r2SCAN run on tetragonal Ta-Nb compound Ta₈Nb (space group I4/mmm) finished: cell volume per atom = 18.1 Å³ per atom
HSE06 run on Al6NAsSb4 (space group C2), Se substituting for Sb (site 1 of 4), 1 in 16 finished: substitution energy E_sub = -1.12 eV
optB88-vdW run on YCu2Zn3 (space group P6/mmm), Ti substituting for Y, 1 in 6 (remark: doubtful: it includes the strain energy of another functional's geometry) finished: substitution energy E_sub = 1.89 eV
PBEsol run on hexagonal Mg-Mn compound Mg₁₅Mn (space group P6̄m2), neutral Mg vacancy (site 5 of 5), 48-atom cell finished: N(E) within ~0.4 eV of EF = 0.460 states/eV per atom, spin polarization near the Fermi level = -19.72 %, largest on-site spin moment = 3.910 μB
HSE06 run on orthorhombic Ga₄NP₂As (space group Pmm2) finished: computed largest eigenvalue gap in the neighborhood of the Fermi level = 0.992 eV, computed HOMO-LUMO gap = 0.992 eV
HSE06 run on Na2NiO2 (space group Cmc21), Ga substituting for Ni, 1 in 6 finished: computed largest eigenvalue gap in the neighborhood of the Fermi level = 1.783 eV, computed HOMO-LUMO gap = 0.278 eV, total magnetic moment per cell = 1 μB, largest on-site spin moment = 0.550 μB
PBEsol run on Al4AsSb3 (space group I-42m) finished: hole effective mass (harmonic mean over directions) = 0.183 m₀, VRH shear modulus G = 30.88 GPa, Hill-averaged Young's modulus = 78.62 GPa, c11 = 86.29 GPa, c12 = 43.47 GPa, c13 = 43.59 GPa
HSE06 run on monoclinic La-Pd-Sn compound La₃Pd₂Sn₄(0 1 0) slab (space group C2/m), 9.4 Å film finished: vacuum work function = 3.64 eV
r2SCAN run on tetragonal Mg-Ag-Al-Ga compound Mg₈Ag₆AlGa (space group I4/mmm) finished: N(E) within ~0.4 eV of EF = 0.282 states/eV per atom
r2SCAN run on trigonal barium ruthenium iron oxide (Ba₃RuFe₂O₉) (space group P3̄m1), Re at the Fe position, 1 in 4 finished: N(E) within ~0.4 eV of EF = 0.190 states/eV per atom, spin polarization near the Fermi level = -62.50 %, total magnetic moment per cell = 19 μB, largest on-site spin moment = 3.967 μB
HSE06 run on monoclinic Co-Au-In compound CoAu₅In₄(0 1 0) slab (space group Cm), 8.8 Å film (remark: doubtful: it includes the strain energy of another functional's geometry) finished: surface energy = 0.30 J m-2
PBEsol run on CsKAgSb (space group P21/m), Si substituting for Sb, 1 in 8 finished: computed HOMO-LUMO gap = 0.345 eV
MACE-MPA-0 (machine-learned potential) run on tetragonal Hf-In compound Hf₂In₅ (space group P4/mbm) finished: E_f = -0.15 eV atom⁻¹
rVV10 run on monoclinic Pt₂SnS₂Se₄ (space group C2/m), 2D form, 1 layer finished: E_f = -0.30 eV atom⁻¹
r2SCAN run on monoclinic hafnium gallium carbide (Hf₅Ga₂C₃) (space group C2/m), Si at the C position (site 2 of 2), 1 in 9 finished: unit cell dimension a = 5.774 Å, lattice constant b = 3.333 Å, c = 16.70 Å, average of the 6 shortest interatomic distances from the doping site = 2.485 Å, change in average atomic volume = 3.022 %
r2SCAN run on orthorhombic copper indium ditelluride (space group Pmn2₁) finished: N(E) within ~0.4 eV of EF = 0.080 states/eV per atom